Computed values

N12-SX gives the CsAgCdTe2(100) surface [I-4m2, #119] (6.8 Å thick film) an E_vac − E_CBM of 3.00 eV.

r²SCAN predicts that the Gd3CuO6(110) surface [P-1, #2] (5.9 Å thick film) (remark: doubtful: the cells may differ in a second way, such as a distortion that only some of them made, so their differences needn't come from the stated change) has an E_vac − E_CBM of 4.57 eV.

HISS predicts that the Zr2N2Se(10-11) surface [P6_3/mmc, #194] (9.2 Å thick film) has an E_vac − E_CBM of 4.34 eV.

MGGAC gives a sheet of CoI3 [C2/m] (3 layers) an E_vac − E_CBM of 4.79 eV.

r²SCAN predicts that the (001) surface of Al2GeO5 [Cmcm] (9.4 Å film) has an E_vac − E_CBM of 3.87 eV.

r²SCAN gives the Cs2BaCd2O4(010) surface [C2/m, #12] (5.9 Å thick film) an E_vac − E_CBM of 1.59 eV.

GGA-PBEsol predicts that the Sb6S2Te7(100) surface [C2/m, #12] (8.3 Å thick film) has an E_vac − E_CBM of 4.26 eV.

optB88-vdW predicts that the ordered HgSe0.5Te0.5(110) surface [Pmn2_1, #31] (4.0 Å thick film) has an E_vac − E_CBM of 2.94 eV.

HSE12 predicts that the AgBi3O4Br2(110) surface [Amm2, #38] (3.9 Å thick film) has an E_vac − E_CBM of 3.41 eV.

HSEsol gives a neutral Se-on-Te antisite (Se_Te) (site 5 of 5) in a sheet of In2Ga4Te5Se (36-atom supercell) (remark: doubtful) an E_vac − E_CBM of 3.51 eV.

r²SCAN+rVV10 gives the Ba2SnBi2(100) surface [Cmc2_1, #36] (9.4 Å thick film) an E_vac − E_CBM of 2.49 eV.

HISS+SOC gives a 2D form of PbAt2 [R-3m, #166] (3 monolayers) an E_vac − E_CBM of 4.47 eV.

vdW-DF-cx gives the Mg2ZnS2Se(110) surface [Cmc2_1, #36] (6.0 Å thick film) an E_vac − E_CBM of 3.09 eV.

GGA-PBEsol gives a Cd-for-Zn substitution (Cd_Zn) in a sheet of zinc molybdate (ZnMoO4) (substitution level 1/6) (remark: doubtful) an E_vac − E_CBM of 4.52 eV.

SCAN gives a (10-11) slab of quicklime (CaO) [P6_3/mmc, #194] (8.3 Å thick film) an E_vac − E_CBM of 2.81 eV. Experiment gives CaO (Fm-3m) an electron affinity of 0.8 eV (approximate).

DFT-LDA gives the (010) surface of Li2PbO3 [C2/c] (9.3 Å film) an E_vac − E_CBM of 4.48 eV.

GGA-PBEsol gives the Cu2ZnBr4(101) surface [I-42m, #121] (10.0 Å thick film) an E_vac − E_CBM of 3.84 eV.

N12-SX gives the (110) surface of HgZnSeTe [Pmn21] (7.7 Å film) (remark: doubtful: this k-mesh is coarse for a metal) an E_vac − E_CBM of 3.74 eV.

TASK predicts that a 2D form of Te2Se [P6_3mc, #186] (layer count 1) (remark: doubtful) has an E_vac − E_CBM of 4.57 eV.

r²SCAN+D3(BJ) predicts that a 2D form of vanadium ditelluride (VTe2) [R3m, #160] (2 monolayers) (remark: doubtful) has an E_vac − E_CBM of 5.01 eV.

HSE12s+SOC predicts that a 2D form of HfPt3Se8 [C2/m, #12] (layer count 1) (remark: doubtful: this k-mesh is coarse for a metal) has an E_vac − E_CBM of 4.45 eV.

GGA-PBEsol predicts that the ordered Sr0.5Ca0.5O(110) surface [P4/mmm, #123] (12.4 Å thick film) has an E_vac − E_CBM of 1.02 eV.

HSE predicts that a 2D form of SnHgSe2 [R3m, #160] (layer count 1) (remark: doubtful) has an E_vac − E_CBM of 4.32 eV.

GGA-PBEsol gives the Ca5MnP4(010) surface [Cm, #8] (4.0 Å thick film) (remark: not the ground state) an E_vac − E_CBM of 2.40 eV.

revTPSS predicts that the Pb4SnSSe4(100) surface [I4/m, #87] (19.1 Å thick film) has an E_vac − E_CBM of 3.73 eV.

optB88-vdW gives the KGaPo2(100) surface [I4/mcm, #140] (8.7 Å thick film) an E_vac − E_CBM of 3.86 eV.

GGA-PBEsol gives the PbCl2-type europium(II) chloride(010) surface (8.8 Å thick film) an E_vac − E_CBM of 2.53 eV.

r²SCAN gives the CaNi2O5(100) surface [Pmmn, #59] (3.6 Å thick film) an E_vac − E_CBM of 4.74 eV.

GGA-PBEsol gives the (101) surface of LaNbO4 [I41/a] (9.7 Å film) an E_vac − E_CBM of 1.35 eV.

r²SCAN predicts that the TeSe5(100) surface [C2, #5] (15.8 Å thick film) has an E_vac − E_CBM of 5.18 eV.

sX-LDA gives the TlO4Br(001) surface [Pnma, #62] (3.8 Å thick film) an E_vac − E_CBM of 3.54 eV.

r²SCAN gives the IrPTe(001) surface [Pbca, #61] (12.2 Å thick film) an E_vac − E_CBM of 4.34 eV.